First-principles data

We ran rMS-RPBEl on the (11-20) BaNiSn2 surface (R-3m) (8.7 Å film) and found that its work function is 3.1 eV. When a (010) film of Ag2SnSe3 (about 13 Å thick ({110} on the underlying cubic axes)) is calculated with BEEF-vdW, the work function is 5.2 eV. When the (010) surface of Sc6PtCu5 (Cmmm) (20.5 Å film) is calculated with r²SCAN+SOC, the work function is 3.6 eV. When the (001) Hf2NiGe2 surface (C2/m) (8.5 Å film) is calculated with LDA, the work function is 3.9 eV. We ran r2SCAN on a (0001) film of Co2Se3 (about 10 Å thick) (remark: doubtful: the cells may differ in a second way, such as a distortion that only some of them made, so their differences needn't come from the stated change) and found that its work function is 4.8 eV. We ran PBEsol on the (11-20) surface of Ta2NbWC3 (R3m) (7.7 Å film) and found that its work function is 4.1 eV. We ran r²SCAN+rVV10 on a sheet of CoSeS (P3m1) (2 layers) (remark: doubtful) and found that its work function is 5.6 eV. We ran MS-PBEl on the (100) FePd2Ni6 surface (C2/m) (10.2 Å film) and found that its work function is 4.4 eV. When the (101) LaNi4Zn2 surface (I4/mmm) (11.7 Å film) is calculated with r2SCAN, the work function is 4.5 eV. When the (100) Sr2MgIn2 surface (P4/mbm) (15.8 Å film) is calculated with HISS, the work function is 2.6 eV. When the (110) Hf3Co2Cu surface (P4/mmm) (4.4 Å film) is calculated with PBEsol, the work function is 3.9 eV. When the (10-10) Y6RuSb2 surface (P-62m) (21.1 Å film) is calculated with PBEsol, the work function is 3.1 eV. We ran LDA on the (101) YScAs surface (P4/nmm) (14.4 Å film) and found that its work function is 2.8 eV. We ran HISS on the (100) Fe3Al4 surface (I4/mmm) (4.5 Å film) (remark: doubtful: the cells may be in different spin or electronic states, so their differences needn't come from the stated change) and found that its work function is 4.0 eV. We ran r2SCAN on the (11-20) Pt4Cu3Al3 surface (P3m1) (6.2 Å film) and found that its work function is 4.8 eV. When the (001) ZrBi surface (P2_13) (11.5 Å film) is calculated with HSE06, the work function is 4.0 eV. We ran PBEsol on a (110) film of NbO (about 10 Å thick, with Ta for the outermost Nb) and found that its work function is 3.5 eV. We ran PBEsol on the (110) ScTiCu4Al2 surface (I4_1/amd) (8.6 Å film) and found that its work function is 4.2 eV. We ran SCAN+rVV10 on a (100) film of NbPt (about 9 Å thick, with V for the outermost Nb) (remark: doubtful) and found that its work function is 4.7 eV. When the (110) surface of Pd4P (I41/a) (3.6 Å film) is calculated with r2SCAN, the work function is 4.7 eV. When the (100) surface of Rh2In2Sn (P4/mbm) (10.6 Å film) is calculated with LDA, the work function is 4.5 eV. We ran PBEsol on the (11-20) Sc2AsS surface (R-3m) (7.5 Å film) and found that its work function is 3.7 eV. We ran r2SCAN on O substituting for P in a sheet of P (1 in 48) (remark: doubtful) and found that its work function is 4.9 eV. When a neutral Ti-on-Zr antisite in a sheet of Zr2TiSe6 (36-atom cell) is calculated with LDA (remark: doubtful), the work function is 5.6 eV.